[r²SCAN+rVV10] anatase TiO2 with scandium replacing 3 of the titanium atoms and 1 scandium interstitial in every 12 formula units, most stable of the configurations tested, unstressed, P1 space group, axes in the ideal anatase setting with a ≤ b (remark: this method missed its lab check; the cell is polar, so this may be a frozen ferroelectric's response): relative contribution of the soft mode to the lattice dielectric constant along c = 0.11